{"formula": "ScCrTcRu", "sg": "F-43m", "case": "without spin polarization", "xc": "r2SCAN meta-GGA", "atomic volume [Å^3/atom]": 14.3}